Simulation summary

Crystal	Space group	Case	Theory	Remark	Result
MoS₂	-	2D sheet, under an in-plane biaxial strain of +2.4%	LDA	-	hole mass (harmonic mean over directions) 1.805 m_e; energy relative to the unstrained cell 17.97 meV/atom; mean in-plane stress, positive in tension 4.045 N/m
tetragonal Cs₃K₂Cl₅	P4/mmm	-	GGA-PBE	doubtful	hole mass (harmonic mean over directions) 1.848 m_e
CuAu-ordered Ga₂PAs	-	+0.8% biaxial strain parallel to (001)	GGA-PBE	-	hole mass (harmonic mean over directions) 0.115 m_e; energy relative to the unstrained cell 0.926 meV/atom; mean in-plane stress, positive in tension 0.935 GPa
monoclinic Si₅GeN₈	Cc	+2.25% [001]/[010] shear strain	GFN1-xTB (tight binding)	-	hole mass (harmonic mean over directions) 2.433 m_e; energy relative to the unstrained cell 1.504 meV/atom; shear stress 1.841 GPa
monoclinic ZrGeSiO₆	P2	-	GGA-PBE	doubtful	hole mass (harmonic mean over directions) 2.572 m_e
WMo3S8	Pmm2	+1.5% biaxial strain in the (010) plane, other dimensions held	GFN1-xTB (tight binding)	doubtful: it relaxed to a cell whose proportions differ from the given one's by over 8%	hole mass (harmonic mean over directions) 0.911 m_e; energy relative to the unstrained cell 4.888 meV/atom; mean in-plane stress, positive in tension 2.902 GPa
tetragonal HgCd₄Te₅	I4̄	in the HgZn₄Te₅ lattice	r²SCAN	-	hole mass (harmonic mean over directions) 0.191 m_e
monoclinic Li₆S₂HCl	C2	-	PBE+D4	doubtful	hole mass (harmonic mean over directions) 1.775 m_e